Calculated properties

Within r²SCAN, rhombohedral YPt₂Pd₃ (R3̄m, rhombohedral) is found to have an electronic density of states near the Fermi level (within about 0.4 eV) of 0.710 states/eV per atom.
Within r2SCAN+D3(BJ)-ATM+SOC, a neutral Ir vacancy in monoclinic IrPt₃Ge₄ (Pm, monoclinic) (32-atom cell) is found to have an electronic density of states near the Fermi level (within about 0.4 eV) of 0.254 states/eV per atom.
A neutral Os vacancy in cubic Sr₂TiOsO₆ (Fm3̄m, cubic) (40-atom cell) was studied in PBEsol, where its electronic density of states near the Fermi level (within about 0.4 eV) equals 0.452 states/eV per atom.
triclinic SrCl₄(100) surface (P1̄, triclinic) (20.3 Å film) was studied in TASK, where its electron affinity χ equals 4.66 eV.
A Ti atom occupying a Ga lattice site (site 2 of 2) in monoclinic Ga₂Se₃ (1 in 12) was studied in r²SCAN, where its cell spin magnetic moment equals 1 μB and its largest local spin magnetic moment μ_spin equals 0.820 μB.
A Ge atom occupying a B lattice site in tetragonal Li₂AlBS₄ (I4̄, tetragonal) (1 in 8) was studied in SevenNet-l3i5 (machine-learned potential), where its substitution energy equals 0.31 eV.
tetragonal GdAu₂Si₂(100) surface (I4/mmm, tetragonal) (4.2 Å film) was studied in HSE12s, where its calculated bandgap equals 0.00 eV.
The (110) surface of ZrTiNbN3 (I4mm) (8.8 Å film) was studied in WC, where its electronic density of states near the Fermi level (within about 0.2 eV) equals 0.406 states/eV per atom.
A neutral Zr vacancy in trigonal ZrNb₂MoN₄ (P3m1, trigonal) (32-atom cell) was studied in PBEsol, where its electronic density of states near the Fermi level (within about 0.4 eV) equals 0.257 states/eV per atom.
rhombohedral BaPdAg₂In₄(101̄0) surface (R3̄m, rhombohedral) (5.4 Å film) was studied in HSEsol (remark: doubtful: it includes the strain energy of another functional's geometry), where its surface energy equals 0.77 J m⁻².
hexagonal MnCu₄In(101̄0) surface (P6₃mc, hexagonal) (4.2 Å film) was studied in HSE12, where its work function φ equals 4.10 eV.
Within HSE06, a neutral Al-on-Ag antisite (site 4 of 4) in Ag2Al (Cm) (36-atom cell) is found to have an electronic density of states near the Fermi level (within about 0.4 eV) of 0.237 states/eV per atom.
Within PBEsol, an As atom occupying an Al lattice site in B2 CoAl (1 in 16) is found to have an electronic density of states near the Fermi level (within about 0.4 eV) of 0.573 states/eV per atom, a spin polarization near the Fermi level of 9.10 % and a largest local spin magnetic moment μ_spin of 0.133 μB.
Within PBEsol+DMFT, a neutral Sc vacancy in monoclinic ScMnCo₂C (P2/m, monoclinic) (30-atom cell) is found to have a largest long-lived d-shell local moment in the paramagnetic state of 2.024 μB and a highest instantaneous on-site magnetic moment of the d electrons of 2.613 μB.
Within HSE06, trigonal Mo₂C (P3̄1m, trigonal) is found to have an electronic density of states near the Fermi level (within about 0.4 eV) of 0.512 states/eV per atom.
Within HSE12s, Al substituting for Ga (next to 1 Ga and 3 S) in InGa3Se3S (R3m) (1 in 12) is found to have a calculated maximum gap around the Fermi energy of 1.773 eV and a calculated HOMO-LUMO gap of 1.773 eV.
Within r²SCAN, the (100) surface of KLi2SbSe4 (I-42m) (10.5 Å film) is found to have an electron affinity χ of 4.26 eV.
A neutral Si antisite on the C site in triclinic SnSi₆C (P1, triclinic) (32-atom cell) was studied in r²SCAN, where its mean outward displacement of first-shell atoms from the defect site equals 0.337 Å and its largest displacement magnitude among host-lattice atoms equals 0.359 Å.
A neutral Hf vacancy in tetragonal HfTiNi₂Cu₂Ga₂ (P4̄m2, tetragonal) (32-atom cell, from the pure elements) was studied in r²SCAN, where its formation energy E_f equals 0.88 eV.
Cu substituting for Rh (next to 2 Rh and 6 Sn) in Rh3Sn4 (R-3m) (1 in 12) was studied in HSE06, where its substitution energy equals 0.75 eV.
Zr3CP (Cmcm) was studied in HSEsol, where its calculated bandgap equals 0.00 eV.
Within PBEsol, trigonal KNaCd₂Sb₂ (P3̄m1, trigonal) is found to have a B_0 of 25 GPa.
tetragonal Sc₅Ru₄Pt(101) surface (P4/mmm, tetragonal) (12.5 Å film) was studied in r²SCAN, where its work function φ equals 3.41 eV.
orthorhombic BaMnF₄ (Cmc2₁, orthorhombic) was studied in LDA+U (remark: not the ground state), where its net spin moment equals 0.83 μ_B/atom.
A Bi atom occupying a Te lattice site (next to 3 Hg and 1 Zn) in rhombohedral MgHg₂ZnTe₄ (R3m, rhombohedral) (1 in 16) was studied in HSE06 (remark: doubtful), where its cell spin magnetic moment equals 0.000 μB and its largest local spin magnetic moment μ_spin equals 0.000 μB.
A neutral S vacancy in orthorhombic CdHgSSe (Pmn2₁, orthorhombic) (32-atom cell) was studied in HSE06, where its calculated maximum gap around the Fermi energy equals 1.557 eV and its calculated HOMO-LUMO gap equals 1.557 eV.
Within r²SCAN, β-NaFeO2-type CdGeN₂(010) surface (10.3 Å film) is found to have a surface energy of 1.62 J m⁻².
Within HSE06, a Cl atom occupying a S lattice site (4-fold site) in monoclinic LaScNiS₃ (P2₁/m, monoclinic) (1 in 12) is found to have a calculated HOMO-LUMO gap of 0.000 eV.
A neutral Pt vacancy (next to 1 S and 5 Se) in TaPt2SSe5 (Cm) (36-atom cell, from the pure elements) was studied in r2SCAN+rVV10 (remark: doubtful: a reported test of magnetic order or of stability may not show what is said of it), where its formation energy E_f equals 1.21 eV.
Within r²SCAN, a Ga atom occupying an In lattice site in tetragonal WPt₆In (P4/mmm, tetragonal) (1 in 4) is found to have a substitution energy of 0.10 eV.
A neutral Y vacancy in YAsTe (P4/nmm) (48-atom cell) was studied in HISS (remark: doubtful: the cells may differ in a second way, such as a distortion that only some of them made, so their differences needn't come from the stated change), where its electronic density of states near the Fermi level (within about 0.4 eV) equals 0.276 states/eV per atom.
A neutral Hf vacancy in orthorhombic HfSnTe₄ (Cmc2₁, orthorhombic) (36-atom cell) was studied in rVV10, where its calculated HOMO-LUMO gap equals 0.000 eV.